Computed values

Bi₂O₂Te (space group I4/mmm, no. 139) by rSCAN (remark: doubtful: it includes the strain energy of another functional's geometry) → formation energy -0.95 eV/atom
Co₆CuZn₁₆Zr₆ (space group Fm-3m, no. 225) by DFT (PBE) → formation energy -0.21 eV/atom
HO₂Sc (space group P6₃/mmc, no. 194) by rev-vdW-DF2 → formation energy -2.72 eV/atom; vs lab value: HO2Sc (orthorhombic): formation enthalpy = -1093.3 kJ/mol (298 K)
Ta2V2CN3 (space group C2/m) by MACE-MPA-0 (machine-learned potential) → formation energy -0.87 eV/atom
Pb₃Sb₈Si₃ (space group Pm, no. 6) by DFT (r2SCAN) (remark: doubtful: it includes the strain energy of another functional's geometry) → formation energy 0.22 eV/atom
Ag₂CaHfSn₄ (space group P4/mmm, no. 123) by DFT (PBEsol) → formation energy -0.30 eV/atom
MoS₄Sn (space group P-6m2, no. 187) by DFT-LDA → formation energy -0.54 eV/atom
S₂Sn (space group I-42d, no. 122) by PBE+D3(BJ) → formation energy -0.42 eV/atom; vs lab value: S2Sn (P-3m1): formation enthalpy = -167 kJ/mol (298 K)
YScN2 (space group Fd-3m) by DFT (PBEsol) → formation energy -1.94 eV/atom
Ag4In (space group Ccce) by PW91 (remark: doubtful: it includes the strain energy of another functional's geometry) → formation energy 0.07 eV/atom
Ga₃In₂Sb₉Sc₃Y (space group P31m, no. 157) by MACE-MPA-0 (machine-learned potential) → formation energy -0.31 eV/atom
LiNPb (space group P4₂/mmc, no. 131) by DFT (PBE) (remark: doubtful: it includes the strain energy of another functional's geometry) → formation energy 0.22 eV/atom